Crystal; Case; Method; Remark; Total electron-impact ionization cross section at 10 eV [Å²]; Total electron-impact ionization cross section at 12 eV [Å²]; Total electron-impact ionization cross section at 15 eV [Å²]; Total electron-impact ionization cross section at 20 eV [Å²]; Total electron-impact ionization cross section at 30 eV [Å²]; Total electron-impact ionization cross section at 50 eV [Å²]
gaseous TiH2Cl; name: chlorodihydridotitanium; binary-encounter-Bethe (BEB) theory on Hartree-Fock orbitals with an ωB97M-V threshold; "not checked against measurements; Hartree-Fock's electronic state may differ from DFT's"; 0.156; 0.524; 1.69; 3.77; 6.16; 7.77
gaseous TiHCl2; name: dichlorohydridotitanium; binary-encounter-Bethe (BEB) theory on Hartree-Fock orbitals with an ωB97M-V threshold; "not checked against measurements; Hartree-Fock's electronic state may differ from DFT's"; 0.0563; 0.221; 1.29; 3.85; 6.98; 9.35
gaseous CdMe2; name: dimethylcadmium; binary-encounter-Bethe (BEB) theory on Hartree-Fock orbitals with an ωB97M-V threshold; "not checked against measurements; its ionization threshold is unsure"; 0.153; 0.648; 1.67; 3.86; 7.19; 9.93
gaseous FeS2; name: iron disulfide; binary-encounter-Bethe (BEB) theory on Hartree-Fock orbitals with an ωB97M-V threshold; "not checked against measurements; its ionization threshold is unsure; Hartree-Fock's electronic state may differ from DFT's; a ground state's spin is unsure; spin-contaminated"; 0.0975; 0.808; 2.62; 5.11; 8.09; 10.1
gaseous PBr2; name: phosphorus dibromide; binary-encounter-Bethe (BEB) theory on Hartree-Fock orbitals with an ωB97M-V threshold; not checked against measurements; 0.194; 0.677; 2.41; 5.35; 8.81; 11.1
gaseous ZnEt(OSiMe3); name: ethyl(trimethylsiloxo)zinc; binary-encounter-Bethe (BEB) theory on Hartree-Fock orbitals with an ωB97M-V threshold; not checked against measurements; 0.0665; 0.564; 2.14; 6.89; 13.8; 19.6
gaseous SeH(SH); name: hydrido(sulfanyl)selenium; binary-encounter-Bethe (BEB) theory on Hartree-Fock orbitals with an ωB97M-V threshold; not checked against measurements; 0.0976; 0.794; 2.11; 4.31; 6.88; 8.54
gaseous MoSF2; name: difluorosulfidomolybdenum; binary-encounter-Bethe (BEB) theory on Hartree-Fock orbitals with an ωB97M-V threshold; "not checked against measurements; Hartree-Fock's electronic state may differ from DFT's"; 0.0388; 0.213; 1.03; 2.72; 5.52; 7.99
gaseous MoOCl2; name: dichlorooxomolybdenum; binary-encounter-Bethe (BEB) theory on Hartree-Fock orbitals with an ωB97M-V threshold; "not checked against measurements; Hartree-Fock's electronic state may differ from DFT's"; 0.0202; 0.148; 1.06; 3.65; 7.22; 10.2
gaseous Rh(OH); name: hydroxorhodium; binary-encounter-Bethe (BEB) theory on Hartree-Fock orbitals with an ωB97M-V threshold; "not checked against measurements; Hartree-Fock's electronic state may differ from DFT's"; 0.190; 0.666; 1.74; 3.48; 5.71; 7.55
gaseous MoMeCl2; name: dichloro(methyl)molybdenum; binary-encounter-Bethe (BEB) theory on Hartree-Fock orbitals with an ωB97M-V threshold; "not checked against measurements; Hartree-Fock's electronic state may differ from DFT's"; 0.0994; 0.332; 1.76; 5.10; 9.44; 12.9
gaseous ZnCl(hmds); name: (bis(trimethylsilyl)amido)chlorozinc; binary-encounter-Bethe (BEB) theory on Hartree-Fock orbitals with an ωB97M-V threshold; not checked against measurements; 0.191; 0.626; 3.08; 10.1; 20.1; 28.4
gaseous HfCl(NH2)3; name: triamidochlorohafnium; binary-encounter-Bethe (BEB) theory on Hartree-Fock orbitals with an ωB97M-V threshold; "not checked against measurements; Hartree-Fock's electronic state may differ from DFT's"; 0.0428; 0.525; 2.21; 5.57; 10.1; 13.9
gaseous AlH2Ph; name: dihydrido(phenyl)aluminium; binary-encounter-Bethe (BEB) theory on Hartree-Fock orbitals with an ωB97M-V threshold; not checked against measurements; 0.270; 1.12; 3.03; 6.64; 11.7; 15.6
gaseous LaOCl; name: chlorooxolanthanum; binary-encounter-Bethe (BEB) theory on Hartree-Fock orbitals with an ωB97M-V threshold; "not checked against measurements; Hartree-Fock's electronic state may differ from DFT's"; 0.109; 0.785; 2.62; 5.02; 7.82; 10.2
gaseous Te(SH); name: (sulfanyl)tellurium; binary-encounter-Bethe (BEB) theory on Hartree-Fock orbitals with an ωB97M-V threshold; not checked against measurements; 0.470; 1.38; 3.09; 5.40; 7.99; 9.38
gaseous SnH(NH2); name: amidohydridotin; binary-encounter-Bethe (BEB) theory on Hartree-Fock orbitals with an ωB97M-V threshold; not checked against measurements; 0.364; 1.09; 2.33; 4.06; 6.14; 7.40
gaseous TiCpF3; name: (cyclopentadienyl)trifluorotitanium; binary-encounter-Bethe (BEB) theory on Hartree-Fock orbitals with an ωB97M-V threshold; "not checked against measurements; Hartree-Fock's electronic state may differ from DFT's"; 0.0107; 0.509; 1.21; 3.42; 8.15; 12.8
gaseous SbH; name: antimony monohydride; binary-encounter-Bethe (BEB) theory on Hartree-Fock orbitals with an ωB97M-V threshold; not checked against measurements; 0.497; 1.30; 2.53; 3.95; 5.41; 5.89
gaseous Hf(SH)4; name: tetrakis(sulfanyl)hafnium; binary-encounter-Bethe (BEB) theory on Hartree-Fock orbitals with an ωB97M-V threshold; "not checked against measurements; Hartree-Fock's electronic state may differ from DFT's"; 0.0143; 1.00; 3.97; 9.04; 15.0; 18.9
gaseous WCl2Br3; name: tribromodichlorotungsten; binary-encounter-Bethe (BEB) theory on Hartree-Fock orbitals with an ωB97M-V threshold; "not checked against measurements; its ionization threshold is unsure; Hartree-Fock's electronic state may differ from DFT's"; 0.255; 0.853; 3.41; 8.90; 15.7; 20.7
gaseous InH3(AsH3); name: (arsine)trihydridoindium; binary-encounter-Bethe (BEB) theory on Hartree-Fock orbitals with an ωB97M-V threshold; not checked against measurements; 0.0343; 0.891; 2.33; 4.99; 8.11; 10.3
gaseous ReF3; name: rhenium trifluoride; binary-encounter-Bethe (BEB) theory on Hartree-Fock orbitals with an ωB97M-V threshold; "not checked against measurements; Hartree-Fock's electronic state may differ from DFT's"; 0.0624; 0.263; 0.738; 1.54; 3.70; 5.87
gaseous SiHBrI; name: bromoiodosilyl radical; binary-encounter-Bethe (BEB) theory on Hartree-Fock orbitals with an ωB97M-V threshold; not checked against measurements; 0.253; 1.06; 3.27; 6.59; 10.4; 12.6